Calculated properties

When a Zn atom (neighbours O at 1.95, 2.01 and 2.08 Å; H at 1.64 Å; nearest metal Zn at 3.01 Å; 1.64 Å from the defect) at interstitial H (charge -1; as H on metal; nearest metals Zn at 1.6 Å, Zn at 1.8 Å, In at 2.7 Å, Zn at 3.2 Å and Zn at 3.6 Å) in amorphous InGaZnO4 (cooled at 270 K/ps) is calculated with r²SCAN (remark: such values missed their lab check; a learned potential made the glass; the structure isn't a minimum in HSE06; usually not the lowest form at this charge), the ⁶⁷Zn quadrupolar coupling constant C_Q is -21.9 MHz and the ηQ is 0.79.